Simulation summary

Compound & System & Theory & Remark & Shift of the onset of the O K-edge absorption (relative to the same atom without the defect) [eV] & Shift of the centroid of the O K-edge absorption (relative to the same atom without the defect) [eV] \\
\hline
melt-quenched amorphous InGaZnO4 (quench rate 270 K/ps) & O atom (neighbours Ga at 1.84 Å (which has 4 O), Zn at 2.02 Å (4 O), In at 2.03 Å (4 O); 3.01 Å from the defect) at an O vacancy (charge 0; the missing O was bonded to 1 In and 2 Zn; nearest metals Zn at 1.7 Å, Zn at 1.7 Å, In at 2.5 Å, Ga at 3.6 Å and Zn at 3.6 Å) & r2SCAN with half a core hole & such values missed their lab check; a learned potential made the glass & -0.98 & -0.18 \\
amorphous-phase Ga2O3 & O atom (of a hydroxyl; neighbours Ga at 1.89 Å (which has 4 O), Ga at 1.92 Å (4 O); H at 0.973 Å; 0.97 Å from the defect) at interstitial H (charge +1; as a hydroxyl; nearest metals Ga at 2.4 Å, Ga at 2.5 Å, Ga at 2.7 Å, Ga at 3.0 Å and Ga at 3.5 Å) & LAK with a full core hole on r2SCAN geometries & such values missed their lab check; a learned potential made the glass; includes a lasting rearrangement of the glass & 1.35 & 0.72 \\
amorphous gallium zinc oxide with an atomic Ga:Zn ratio of 2:1 & O atom (neighbours Ga at 1.90 Å (which has 4 O), Ga at 1.90 Å (4 O), Ga at 2.01 Å (5 O), Zn at 2.22 Å (5 O); 2.72 Å from the defect) at an O vacancy (charge +2; the missing O was bonded to 2 Ga and 1 Zn; nearest metals Zn at 2.4 Å, Ga at 2.5 Å, Ga at 2.8 Å, Ga at 2.9 Å and Zn at 3.3 Å) & LAK with a full core hole on r2SCAN geometries & such values missed their lab check; a learned potential made the glass & -0.18 & 0.11 \\
amorphous gallium zinc oxide with an atomic Ga:Zn ratio of 1:1 & O atom (neighbours Ga at 1.81 Å (which has 4 O), Zn at 1.87 Å (4 O), Zn at 2.07 Å (5 O); 2.63 Å from the defect) at an O vacancy (charge +2; the missing O was bonded to 2 Ga and 2 Zn; nearest metals Ga at 2.2 Å, Zn at 2.4 Å, Zn at 2.5 Å, Ga at 2.6 Å and Ga at 3.2 Å) & r2SCAN with half a core hole & such values missed their lab check; a learned potential made the glass & -0.71 & -0.25 \\
amorphous multicomponent oxide with In, Ga and Zn cations in a mole ratio of 2:1:1 & O atom (neighbours Ga at 1.91 Å (which has 4 O), Zn at 1.96 Å (4 O), In at 2.24 Å (6 O), In at 2.33 Å (6 O); 2.3 Å from the defect) at an O vacancy (charge +2; the missing O was bonded to 1 In and 2 Ga; nearest metals In at 2.0 Å, Ga at 2.6 Å, Ga at 2.7 Å, Zn at 3.1 Å and Zn at 3.3 Å) & LAK with a full core hole on r2SCAN geometries & such values missed their lab check; a learned potential made the glass & -0.68 & -0.16 \\
amorphous multicomponent oxide with In, Ga and Zn cations in a mole ratio of 1:3:2 & O atom (neighbours Ga at 1.87 Å (which has 4 O), Ga at 1.88 Å (4 O), In at 2.16 Å (5 O); 2.72 Å from the defect) at an O vacancy (charge +2; the missing O was bonded to 2 In and 1 Ga; nearest metals In at 2.2 Å, Ga at 2.8 Å, In at 3.0 Å, Zn at 3.2 Å and Ga at 3.3 Å) & r2SCAN with half a core hole & such values missed their lab check; a learned potential made the glass & -0.75 & -0.18 \\